Q: What does harmonic phonons (r²SCAN+U, with PBEsol+U's Born charges) give for orthorhombic Sr$_{2}$CuO$_{3}$ (distrontium cuprate) in Immm (element: Sr)?
A: The 1D u$_{rms}$(Sr) at 0 K (r2SCAN+U) is 0.0378 angstrom and the 1D u$_{rms}$(Sr) at 298 K (r2SCAN+U) is 0.074 angstrom.